{"compound": "InTlF₃", "space_group": "C2/m, No. 12", "system": "(010)-oriented surface, 8.7 Å slab", "method": "r2SCAN", "EA [eV]": 3.14}
{"compound": "iron disilicide", "space_group": "P4/mmm, No. 123", "system": "(001)-oriented surface, 5.1 Å slab", "method": "PBEsol", "E_surf [J/m2]": 2.24}
{"compound": "D019 YMg₃", "system": "point defect Al_Mg, on 1 of 18 sublattice sites", "method": "HISS", "electronic DOS in a window of about ±0.4 eV centered on the Fermi energy [states/eV per atom]": 0.550}
{"compound": "ZnSe", "space_group": "Pmmn", "system": "(010) surface, 18.4 Å film", "method": "HSE06", "EA [eV]": 3.69, "experimental value": "ZnSe (F-43m): electron affinity = 4.09 eV (approximate value)"}
{"compound": "InZnZr₂", "system": "(100) slab, film thickness ca. 11 Å, Miller indices {110} in the underlying tetragonal lattice, Cd substitution at the outermost In positions", "method": "r2SCAN", "work function φ [eV]": 3.91}
{"compound": "NiRu₂Mo", "space_group": "Imm2, No. 44", "system": "(100)-oriented surface, 6.8 Å slab", "method": "r2SCAN+rVV10", "work function φ [eV]": 4.48}
{"compound": "chalcopyrite cadmium germanium phosphide", "system": "point defect Sc_Cd, on 1 of 8 sublattice sites", "method": "DD-r2SCANH", "computed max. energy gap near EF [eV]": 1.195, "computed HOMO-LUMO energy gap ΔEHL [eV]": 0.000, "net μ_spin per cell [μ_B]": 0.988, "max. atomic spin moment ms [μ_B]": 0.298, "experimental value": "CdGeP2 (chalcopyrite, I-42d): band gap = 1.72 eV (300 K, direct, undoped)"}
{"compound": "MoTi₁₇Si₆C₆", "space_group": "Amm2, No. 38", "method": "LDA", "electronic DOS in a window of about ±0.4 eV centered on the Fermi energy [states/eV per atom]": 0.599}